First-principles data

Task: estimate the r²SCAN result for a-In-Ga-O (In:Ga = 1:5) containing an O_i defect (charge -2, as an oxide ion, with O bonded to Ga at 1.82 Å, Ga at 1.92 Å, In at 2.14 Å) (remark: a learned potential made the glass).
Answer: highest harmonic wavenumber of the defect with the host atoms frozen 701 cm⁻¹ and Bader effective charge of that O -1.31 e

Task: estimate the r²SCAN on HSE06 geometries result for the C–Sn complex (C_{O}–Sn_{Si}) in low quartz (SiO₂) (charge -1, spin 1/2, about C1 symmetry, nucleus: Si with 3 O at 1.62 to 1.65 Å and 1 C at 1.78 Å, 1.78 Å from the atom with the most spin) (remark: the isotropic part lacks core polarization).
Answer: ²⁹Si Fermi contact term 41.5 MHz and anisotropic ²⁹Si hyperfine constant b (A∥ = a + 2b) -2.69 MHz